Calculated properties

formula	space group	functional	remark	result
MgIn$_{2}$GeO$_{6}$	R-3, no. 148	SevenNet-l3i5 (machine-learned potential)	-	VRH shear modulus G 74.42 GPa; E$_{Hill}$ 186.7 GPa; elastic modulus C$_{11}$ 273.2 GPa; elastic modulus C$_{12}$ 108.0 GPa; elastic modulus C$_{13}$ 50.42 GPa; elastic modulus C$_{33}$ 202.9 GPa
MgSb$_{2}$O$_{6}$	P-31m, no. 162	SevenNet-0 (machine-learned potential)	-	VRH shear modulus G 59.09 GPa; E$_{Hill}$ 149.4 GPa; elastic modulus C$_{11}$ 247.0 GPa; elastic modulus C$_{12}$ 107.4 GPa; elastic modulus C$_{13}$ 48.10 GPa; elastic modulus C$_{33}$ 126.4 GPa
ZrTi$_{3}$Zn$_{4}$	P4mm, no. 99	PET-MAD-S 1.6 (machine-learned potential)	-	VRH shear modulus G 48.34 GPa; E$_{Hill}$ 123.3 GPa; elastic modulus C$_{11}$ 142.5 GPa; elastic modulus C$_{12}$ 52.61 GPa; elastic modulus C$_{13}$ 75.23 GPa; elastic modulus C$_{33}$ 132.8 GPa
KSeBiS	Cm, no. 8	PBE0	doubtful: the cell is unstable against strain in DFT	VRH shear modulus G 6.47 GPa; E$_{Hill}$ 16.42 GPa; VRH Poisson's ratio 0.268; polycrystalline P-wave velocity 2.150 km/s; polycrystalline shear wave velocity 1.210 km/s; Debye temperature from elastic constants 124.1 K
Mg$_{2}$STe	P3m1, no. 156	PET-OMAD-S (machine-learned potential)	-	VRH shear modulus G 11.15 GPa; E$_{Hill}$ 30.75 GPa; elastic modulus C$_{11}$ 61.51 GPa; elastic modulus C$_{12}$ 36.80 GPa; elastic modulus C$_{13}$ 31.44 GPa; elastic modulus C$_{33}$ 60.48 GPa
BaCaBiF	P4/nmm, no. 129	PBEsol	-	VRH shear modulus G 16.44 GPa; E$_{Hill}$ 42.39 GPa; elastic modulus C$_{11}$ 57.75 GPa; elastic modulus C$_{12}$ 21.87 GPa; elastic modulus C$_{13}$ 25.10 GPa
MgHg$_{4}$Se$_{2}$Te$_{3}$	I-4m2, no. 119	PBEsol	-	VRH shear modulus G 12.62 GPa; E$_{Hill}$ 34.53 GPa; elastic modulus C$_{11}$ 67.33 GPa; elastic modulus C$_{12}$ 26.62 GPa; elastic modulus C$_{13}$ 38.27 GPa; elastic modulus C$_{33}$ 51.83 GPa
K$_{2}$NiCl$_{4}$	P4/mmm, no. 123	PET-OMAD-S (machine-learned potential)	-	VRH shear modulus G 7.51 GPa; E$_{Hill}$ 19.02 GPa; elastic modulus C$_{11}$ 29.11 GPa; elastic modulus C$_{12}$ 3.10 GPa; elastic modulus C$_{13}$ 8.82 GPa; elastic modulus C$_{33}$ 22.19 GPa
BaSn2S3	P-3m1	PET-MAD-S 1.6 (machine-learned potential)	-	VRH shear modulus G 25.98 GPa; E$_{Hill}$ 66.05 GPa; elastic modulus C$_{11}$ 81.21 GPa; elastic modulus C$_{12}$ 28.00 GPa; elastic modulus C$_{13}$ 36.31 GPa; elastic modulus C$_{33}$ 69.31 GPa
Ge$_{2}$Sn$_{2}$S$_{3}$Se	Pm, no. 6	PBEsol	-	VRH shear modulus G 29.77 GPa; E$_{Hill}$ 73.66 GPa; highest zone-center phonon frequency of the computed cell 231.0 cm-1; VRH Poisson's ratio 0.237; polycrystalline P-wave velocity 4.065 km/s; polycrystalline shear wave velocity 2.385 km/s
Sn5Ge4Pb3	Cm	PET-OMat-S (machine-learned potential)	-	VRH shear modulus G 18.54 GPa; E$_{Hill}$ 47.48 GPa; VRH Poisson's ratio 0.281; polycrystalline P-wave velocity 3.143 km/s; polycrystalline shear wave velocity 1.736 km/s; Debye temperature from elastic constants 178.0 K
MgWPt$_{2}$	P4/mmm, no. 123	PET-OMat-S (machine-learned potential)	-	VRH shear modulus G 88.66 GPa; E$_{Hill}$ 226.5 GPa; elastic modulus C$_{11}$ 330.1 GPa; elastic modulus C$_{12}$ 50.54 GPa; elastic modulus C$_{13}$ 130.9 GPa; elastic modulus C$_{33}$ 241.9 GPa
Cd$_{2}$AgZn	Pm, no. 6	PET-OMAD-S (machine-learned potential)	-	VRH shear modulus G 12.36 GPa; E$_{Hill}$ 35.25 GPa; VRH Poisson's ratio 0.426; polycrystalline P-wave velocity 3.210 km/s; polycrystalline shear wave velocity 1.155 km/s; Debye temperature from elastic constants 149.5 K
Ca$_{4}$LaYSe$_{6}$	C2/m, no. 12	PET-OMAD-S (machine-learned potential)	-	VRH shear modulus G 29.44 GPa; E$_{Hill}$ 74.98 GPa; highest zone-center phonon frequency of the computed cell 237.5 cm-1; ΔH$_{mix}$ relative to Ca$_{2}$LaSe$_{3}$ (P-3m1) and Ca$_{2}$YSe$_{3}$ (P-3m1) 5.006 meV/atom; VRH Poisson's ratio 0.273; polycrystalline P-wave velocity 4.459 km/s
KBaSeBr	P4/mmm, no. 123	PBEsol	-	VRH shear modulus G 15.36 GPa; E$_{Hill}$ 38.98 GPa; elastic modulus C$_{11}$ 52.99 GPa; elastic modulus C$_{12}$ 29.48 GPa; elastic modulus C$_{13}$ 7.78 GPa
RbKTl$_{2}$Ag$_{4}$Te$_{4}$	C2/m, no. 12	SevenNet-l3i5 (machine-learned potential)	-	VRH shear modulus G 9.84 GPa; E$_{Hill}$ 25.38 GPa; VRH Poisson's ratio 0.290; polycrystalline P-wave velocity 2.304 km/s; polycrystalline shear wave velocity 1.253 km/s; Debye temperature from elastic constants 130.3 K